{"formula": "pristine (010) facet of Pnma NiSi (smallest lattice constant b)", "case": "surface Si atom (bonded to 6 Ni, and to Si of the adsorbate; 1.4 Å below the adsorbate-free surface's top heavy atom) beside reacted SiH2 (split into SiH (on Ni and Si) and H (on Ni)), coverage 0.89 × 10¹⁴ cm⁻²", "xc": "r²SCAN+rVV10", "remark": "the thin slab distorts; the surface is metastable, as it has a lower form; other products may be lower", "length of the shortest silicon–nickel bond [Å]": 2.25, "max. Si-Ni bond distance [Å]": 2.43, "surface–adsorbate Si–Si bond distance [Å]": 2.48}